DFT results

With HSE06+D3(BJ), we obtain for an O vacancy with added 2 F near the interface of amorphous Al2O3 on SnO(001) (2.7 Å into the SnO from interface 1) (remark: one site in one model; includes a wider rearrangement of the stack; a lower state of another sort isn't counted; its depth differs with its charge; not checked against measurements) a binding energy of 2 F atoms with respect to free atoms, positive for bound, Fermi level at the SnO valence-band edge of 8.24 eV, an energy released on binding 2 free F atoms, E_F at mid-gap of SnO of 8.49 eV and a binding energy w.r.t. 2 gas-phase F atoms (positive when bound), Fermi level at the conduction band edge of SnO of 8.73 eV.